First-principles data

[r2SCAN+rVV10] ilmenite-type SnMnO3 [R-3]: total magnetic moment per atom = 0.0 Bohr magnetons per atom
[r²SCAN] NiV2 [Fm-3m]: density of states within about 0.2 eV of the Fermi energy = 1.688 states/eV per atom, average vF = 2.502 10⁵ m/s
[BLYP] PbSrHf2O6 [P-6m2], cell parameters taken from PbSrPt2O6: calculated minimum direct band gap = 2.594 eV
[LAK] SnSiGe2 [R3m] (remark: doubtful: so small a gap may close between the k-points): calculated E_gap = 0.1 eV